Computed values

clean p(2×2)-reconstructed Si(100) surface with asymmetric (buckled) dimers after uptake of 5.1 F atoms/nm², removal of one surface atom as SiF4(g), 1.18 nm² cell by rev-vdW-DF2//r²SCAN+rVV10 (remark: not checked against measurements; an upper bound) => removal energy (at the easiest site found, with any ligands taken from the surface) 3.78 eV